Computed values

Formula  Case  Functional  Remark  Result
bare Ru(0001)  reaction Ti(NMe2)4 → Ti(NMe2)3* + NMe2* (Ti(NMe2)4 = tetrakis(dimethylamido)titanium) at a full inhibitor layer of acetylacetone (enol) (bound by Hacac → C5H7O2* + ½ H2; 2.5 per nm²), 1.57 nm² cell  r²SCAN+rVV10  not checked against measurements; the inhibitors move aside, over an unknown barrier  reaction energy from the separated reactants to the adsorbed products 0.63 eV
AlI* dissociation to Al* and I* on the Mo(110) surface  -  optB88-vdW//rev-vdW-DF2  this method puts whole depositions too far uphill  reaction energy with each species adsorbed separately -0.49 eV